Simulation summary

[HSE06] GaBP2 (R3m), biaxially strained by +1.5% in the (10-10) plane, cell otherwise fixed: calculated band gap = 1.12 eV
[PET-OMat-S (machine-learned potential)] CaSc3N (Pm-3m) (remark: without LO-TO splitting): highest zone-center phonon = 277 cm⁻¹
[PBEsol+SOC] CrWMo2Pt8 (I4/mmm): magnetic moment = 0.07 μB per atom
[r²SCAN+D3(BJ)] V4Te7Se (P3m1): volume = 24.9 Å³ per atom
[HSE06+D3(BJ)] 1T-VSe2, +1% [0001] uniaxial strain: density of states within about 0.2 eV of the Fermi level = 0.203 states/eV per atom, spin polarisation near the Fermi level = 75.76 %, largest spin moment on one atom = 1.282 μB, energy relative to the unstrained cell = 0.352 meV/atom, uniaxial stress, positive in tension = 0.516 GPa
[RS-DDH] SrPbCdO2ICl (Cm), at the lattice parameters of CaPbCdO2ICl: calculated band gap = 4.43 eV
[HSE06] MgCdPt2In2 (P-4m2): volume = 21.5 Å³ per atom
[r2SCAN] MnCo2Ga3 (P4/mmm): density of states within about 0.4 eV of the Fermi level = 0.477 states/eV per atom, spin polarisation near the Fermi level = -17.90 %, largest spin moment on one atom = 3.311 μB